DFT results

Crystal  Space group  Case  Theory  Remark  Result  experiment
wurtzite AlAs  P63mc  (10-10) surface, 13.9 Å film  rev-vdW-DF2  doubtful: it includes the strain energy of another functional's geometry  surface energy γ 0.8 J m-2  -
9R Li  R-3m  (11-20) surface, 7.7 Å film  vdW-DF-cx  -  work function Φ 2.2 eV  Li (phase not stated): work function 2.9 eV (relatively uncertain value, field emission)
ZrSi₂  -  (001) thin film, approx. thickness 9 Å, Ta instead of the outermost Zr  GGA-PBE  -  calculated band gap E_g 0.0 eV  -
KLaSiCO6  Pmn21  -  GGA-PBEsol  -  hole effective mass (harmonic mean over directions) 1.843 m_e  -
tetragonal HfO₂  -  (100)-oriented surface, thickness t = 3.6 Å  GGA-PBE  -  surface energy γ 0.8 J m-2  -
Bi₂O₂Se  No. 139  neutral Bi vacancy defect (VBi), 25-atom host supercell  GGA-PBEsol  doubtful: the moment doesn't fit the electron count, so bands are partly filled on this k-mesh  total spin moment m_s of the cell 1.439 μ_B; maximum local spin moment 0.117 μ_B  -
NiZnGaBi  No. 156  -  SevenNet-l3i5 (machine-learned potential)  -  stiffness matrix element C44 13.55 GPa; Poisson's ratio from the Hill-averaged bulk and shear moduli 0.395; polycrystalline P-wave velocity 2.978 km/s; v_t (polycrystal) 1.239 km/s; Debye temperature derived from elastic moduli 154.7 K  -
GeSiCSn  No. 160  (112̄0)-oriented surface, thickness t = 9.3 Å  BLYP  -  N(E) within ~0.2 eV of E_F 0.254 states/eV per atom  -
MgZnH3F  Cm  -  r2SCANh  doubtful: it includes the strain energy of another functional's geometry  excess enthalpy over a mechanical mixture of P4̄21m MgZnF₄ and P4̄21m MgZnH₄ 22.65 meV atom⁻¹  -
rocksalt CsCl  No. 225  (001)-oriented surface, thickness t = 13.8 Å  GGA-PBE  -  calculated E_g^dir 4.894 eV  bulk CsCl (Pm-3m): band gap 8.2 eV
NbW₃S₄Se₄  No. 156  neutral Se vacancy defect (VSe) (site 3 of 4), 36-atom simulation cell, with respect to the elemental phases  LDA  doubtful: it includes the strain energy of another functional's geometry  formation enthalpy 3.3 eV  -
AgInTe₂  No. 160  (112̄0)-oriented surface, thickness t = 9.3 Å  GGA-PBEsol  -  CBM depth below vacuum 4.4 eV  -
BaSbBr  Fdd2  -  PET-OMat-S+D3(BJ) (machine-learned potential)  without LO-TO splitting  ω_max(Γ) 115 cm⁻¹  -
Au₂PbP₂  No. 63  neutral Au vacancy defect (VAu) (2-fold site), 30-atom host supercell  GGA-PBEsol  -  N(E) within ~0.4 eV of E_F 0.319 states/eV per atom  -
W₂MoS₄Se₂  No. 8  ultrathin sheet, 2 layers thick  PBE+D3(BJ)  doubtful  valence band maximum below the vacuum level 5.1 eV  -
thortveitite-type In₂Si₂O₇  -  neutral O vacancy defect (VO) (site 1 of 3), 33-atom host supercell  PBE+D3  -  calculated largest energy gap near the Fermi level 2.489 eV; calculated energy of the lowest unoccupied state relative to the highest occupied state 2.489 eV  -
ordered W₀.₅Mo₀.₅Te₂  -  P incorporated on the Te sublattice (PTe) (site 2 of 4) in a sheet, 4.17% P-doped  GGA-PBEsol  doubtful  work function Φ 4.5 eV  -
CdNiSe₂  No. 160  -  r²SCAN  -  net magnetic moment μ 0.4 μB per atom  -
HfZrCN  No. 123  neutral N vacancy defect (VN), 32-atom host supercell  GGA-PBE  -  average displacement of first-nearest-neighbor atoms away from the defect site 0.084 Å; maximum host-atom displacement 0.092 Å  -
InAl2Sb3  P3m1  (11-20) surface, 9.0 Å film  PET-MAD-S 1.6+D3(BJ) (machine-learned potential)  -  surface energy γ 0.7 J m-2  -
SnSi5C6  P3m1  neutral Si-on-Sn antisite, 48-atom cell, from the pure elements  PET-OMat-S (machine-learned potential)  -  formation enthalpy -3.3 eV  -
CoNiB₂  No. 38  (010)-oriented surface, thickness t = 7.2 Å  GGA-PBE  -  calculated band gap E_g 0.0 eV  -
ordered K₄Sb₀.₅P₂.₅  No. 38  -  PBE+D3(BJ)  -  N(E) within ~0.4 eV of E_F 0.249 states/eV per atom; excess enthalpy over a mechanical mixture of Cmcm K₄Sb₃ and Cmcm K₄P₃ 27.38 meV atom⁻¹  -
HfZr2S5Se  P3m1  Br substituting for Se, 1 in 4  HSE  -  calculated largest energy gap near the Fermi level 1.056 eV; calculated energy of the lowest unoccupied state relative to the highest occupied state 0.000 eV  -